DFT results

MgHfIn₂ (space group No. 123) was studied in r²SCAN, where its λ at the reflectance dip equals 720 nm and its reflectance at the dip minimum equals 53 %.
Within r²SCAN, Ni3B (space group Cmcm) is found to have a λ at the reflectance dip of 420 nm and a reflectance at the dip minimum of 41 %.
Within r²SCAN, Pd₅ZnAl₄ (space group No. 123) is found to have a λ at the reflectance dip of 450 nm and a reflectance at the dip minimum of 20 %.
Within r²SCAN, BaNi₂In (space group No. 166) is found to have a λ at the reflectance dip of 530 nm and a reflectance at the dip minimum of 47 %.
Cu₂GaSe₃ (space group No. 44) was studied in r²SCAN, where its λ at the reflectance dip equals 720 nm and its reflectance at the dip minimum equals 7 %.
Within r²SCAN, Ti₈Ni₃Pd (space group No. 123) is found to have a λ at the reflectance dip of 420 nm and a reflectance at the dip minimum of 46 %.
LaCu₂Al₄Si (space group No. 25) was studied in r²SCAN, where its λ at the reflectance dip equals 600 nm and its reflectance at the dip minimum equals 54 %.
Sc6PTe3Se2 (space group C2/m) was studied in r²SCAN, where its λ at the reflectance dip equals 480 nm and its reflectance at the dip minimum equals 24 %.
PdGeTe (space group No. 29) was studied in r²SCAN, where its λ at the reflectance dip equals 480 nm and its reflectance at the dip minimum equals 55 %.
Within r²SCAN, Y3AsSe2 (space group Immm) is found to have a λ at the reflectance dip of 570 nm and a reflectance at the dip minimum of 7 %.
Y₂Pt₉Cu (space group No. 123) was studied in r²SCAN, where its λ at the reflectance dip equals 670 nm and its reflectance at the dip minimum equals 49 %.
LaGaAl (space group Pnma) was studied in r²SCAN, where its λ at the reflectance dip equals 610 nm and its reflectance at the dip minimum equals 54 %.
Within r²SCAN, Y₆NiRh₅ (space group No. 65) is found to have a λ at the reflectance dip of 500 nm and a reflectance at the dip minimum of 34 %.
TiFeCoGe (space group No. 216) was studied in r²SCAN, where its λ at the reflectance dip equals 660 nm and its reflectance at the dip minimum equals 46 %.
Within r²SCAN, Ca2Ir3Ga (space group R-3m) is found to have a λ at the reflectance dip of 740 nm and a reflectance at the dip minimum of 61 %.
Zr₂Ni₄GaAl (space group No. 164) was studied in r²SCAN, where its λ at the reflectance dip equals 660 nm and its reflectance at the dip minimum equals 41 %.
TiV₂W (space group No. 123) was studied in r²SCAN, where its λ at the reflectance dip equals 440 nm and its reflectance at the dip minimum equals 50 %.
Sc₄RhIr₂Ga (space group No. 166) was studied in r²SCAN, where its λ at the reflectance dip equals 440 nm and its reflectance at the dip minimum equals 31 %.
Within r²SCAN, Mn₂Co₆C (space group No. 225) is found to have a λ at the reflectance dip of 650 nm and a reflectance at the dip minimum of 50 %.
Y3Pd2Al7 (space group R-3m) was studied in r²SCAN, where its λ at the reflectance dip equals 750 nm and its reflectance at the dip minimum equals 46 %.
Y2PdZn3Al4 (space group P-4m2) was studied in r²SCAN, where its λ at the reflectance dip equals 400 nm and its reflectance at the dip minimum equals 50 %.
HfZnGe (space group No. 139) was studied in r²SCAN, where its λ at the reflectance dip equals 610 nm and its reflectance at the dip minimum equals 42 %.
Within r²SCAN, MgCuSn (space group No. 189) is found to have a λ at the reflectance dip of 660 nm and a reflectance at the dip minimum of 67 %.
Within r²SCAN, Ca₆CuAg₅ (space group No. 65) is found to have a λ at the reflectance dip of 720 nm and a reflectance at the dip minimum of 59 %.
Ni₂HfSn (space group No. 194) was studied in r²SCAN, where its λ at the reflectance dip equals 500 nm and its reflectance at the dip minimum equals 43 %.
SrTiNiP₂ (space group No. 119) was studied in r²SCAN, where its λ at the reflectance dip equals 690 nm and its reflectance at the dip minimum equals 34 %.
Within r²SCAN, WNiIr (space group No. 44) is found to have a λ at the reflectance dip of 420 nm and a reflectance at the dip minimum of 57 %.
Within r²SCAN, Y₂Ir₆B (space group No. 225) is found to have a λ at the reflectance dip of 540 nm and a reflectance at the dip minimum of 45 %.
Sr₂Au₃Ga₄Al (space group No. 115) was studied in r²SCAN, where its λ at the reflectance dip equals 690 nm and its reflectance at the dip minimum equals 57 %.
CaYGaGe (space group No. 38) was studied in r²SCAN, where its λ at the reflectance dip equals 560 nm and its reflectance at the dip minimum equals 40 %.
Within r²SCAN, Sr₂Cu₄GeP₃ (space group No. 115) is found to have a λ at the reflectance dip of 500 nm and a reflectance at the dip minimum of 29 %.
Sc5Ir4Ga (space group P4/mmm) was studied in r²SCAN, where its λ at the reflectance dip equals 400 nm and its reflectance at the dip minimum equals 35 %.